crystal	space group	case	lab value	functional	remark	formation enthalpy [eV/atom]
TiIrO4	Cmmm	-	-	DFT-PBE	doubtful: it includes the strain energy of another functional's geometry	-1.85
TaPb2CGe2	P3m1	-	-	PET-OMat-S (machine-learned potential)	-	0.71
B3NSb2	P3m1	-	-	DFT (LDA)	doubtful: it includes the strain energy of another functional's geometry	0.69
Ag2AlSn	P-6m2	-	-	SCAN	doubtful: it includes the strain energy of another functional's geometry	0.06
Sr2NiGe2Si	Fddd	-	-	DFT-PBE	-	-0.55
PbGe2Se3	P-3m1	-	-	DFT-r2SCAN	-	-0.30
SnAsSe	-	two-dimensional crystal	-	DFT-r2SCAN	-	-0.22
ScZnInO4	R3m	-	-	DFT (LDA)	-	-2.46
Ba2PbNbO6	P4/mmm	-	-	DFT-r2SCAN	-	-2.67
TiCr3Al2C2	P3m1	-	-	PET-OMat-S (machine-learned potential)	-	-0.34
Na2LiSb3S6	P2/m	-	-	DFT-PBEsol	doubtful: it includes the strain energy of another functional's geometry	-0.64
VO2	I4/mmm	spins ferromagnetic	VO2 (alpha, monoclinic, P21/c): formation enthalpy -717.6 kJ/mol (298 K)	TPSS	doubtful: it includes the strain energy of another functional's geometry	-2.29
TiMo	Pm-3m	-	-	DFT-PBEsol	doubtful: it includes the strain energy of another functional's geometry	-0.04
ScGe2TaO8	I-4	-	-	MACE-MPA-0 (machine-learned potential)	-	-2.52
cubic perovskite PbHfO3	-	started as Pm-3m	-	DFT-PBE	doubtful: it includes the strain energy of another functional's geometry	-2.45
Pt3Se4Te2	P3m1	-	-	SevenNet-0 (machine-learned potential)	doubtful: it includes the strain energy of another functional's geometry	-0.37